{"compound": "CaFe2O4-type Co2CaO4", "system": "+1% uniaxial strain along [100]", "method": "DFT (r2SCAN)", "longest distance from Ca to its first shell of neighbours [Å]": 2.454, "mean transverse strain [%]": -0.222}
{"compound": "Sn2NbHfTe8", "space_group": "Cm, monoclinic", "method": "DFT-LDA", "volume [Å³ per atom]": 29.2}
{"compound": "MoW2TaS8", "space_group": "Pmm2, orthorhombic", "system": "+4.5% shear strain between [100] and [001]", "method": "r²SCAN+D3(BJ)", "mean distance to the nearest neighbour [Å]": 2.398, "shortest distance from Ta to its first shell of neighbours [Å]": 2.416, "longest distance from Ta to its first shell of neighbours [Å]": 2.451}
{"compound": "WSSe", "system": "sheet, +2% biaxial strain in its plane", "method": "Stillinger-Weber (force field)", "remark": "without LO-TO splitting", "top optical phonon [cm⁻¹]": 483}